Calculated properties

ZrTi5O6 in P-62m by RPA@r²SCAN → alloy formation enthalpy from the P-62m parent compounds TiO and ZrO 25.09 meV/atom